First-principles data

When Sb$_4$As$_2$Te$_3$ [P$\bar{3}$m1] is calculated with r2SCAN+rVV10, the volume is 29.4 Å³ per atom.
We ran r2SCAN on SnBaLi2Se4 [I-42m, No. 121] and found that its formation energy is -1.37 eV per atom.
When CaCo$_2$B$_2$ [P6$_2$22] is calculated with r2SCAN, the formation energy is -0.29 eV per atom.
When Hg$_2$As$_3$Br [C2/c] is calculated with DD-RSH-CAM with spin-orbit coupling, the calculated band gap is 1.45 eV.